Computed values

Q: What does DFT-HSE06 give for substitutional arsenic on the oxygen site (AsO) in rhombohedral barium titanium oxide?
A: The nearest-neighbour As–O distance, charge state +7 is 1.69 Å and the As displacement from the ideal lattice site, charge state +7 is 1.16 Å.

Task: estimate the RPBE//rev-vdW-DF2 result for the reaction Ru(EtCp)(dmpd)* → Ru(EtCp)* + dmpd* on Ru(10-15) precovered with 1.2 dmpd per nm² (1.69 nm² cell, dmpd: 2,4-dimethylpentadienyl).
Answer: TS energy vs. gas-phase reactant 2.09 eV